Calculated properties

potassium nickel aluminum oxide KNi2AlO6 [No. 63], Co replacing Ni; r²SCAN, against HSE06's band edges; defect's donor level, below the conduction-band bottom: 2.40 eV; defect's deepest level, from the nearer band edge: 0.90 eV; defect's acceptor level, above the valence-band top: 2.52 eV; defect's classical barrier to capture: 23.39 eV; peak energy of the acceptor's emission: 2.34 eV
Li-Co-Al compound LiCo3Al4 [No. 229]; DFT-r2SCAN; energy of formation: -0.4 eV/atom
Ni4Co2O5(O2) [No. 164], (0001) slab; r²SCAN+U; surface energy: 0.3 J/m2
Si (silicon) [No. 55]; r²SCAN+rVV10; density: 2.26 g/cm³; cohesive energy: 4.78 eV/atom; vs measured: Si (Fd-3m): cohesive energy 450 kJ/mol (heat of vaporisation); Si (phase not stated): density 2.33 g/cm³ (p+ diffused layer)
gadolinium bismuth oxide Gd2Bi4O9 [No. 87]; DFT-r2SCAN (remark: the magnetic order is undecided); net moment: 0.0 μB/atom
strontium calcium ruthenium oxide SrCa2Ru2O7 [No. 36], (100) slab; r²SCAN+rVV10; surface energy: 1.1 J/m2
calcium lanthanum vanadium oxide Ca2LaV2O7 [No. 36]; DFT-r2SCAN; volume: 12 Å³/atom
Sc-Zr-Pd compound ScZrPd2 [No. 225]; DFT-r2SCAN; theoretical band gap: 0.0 eV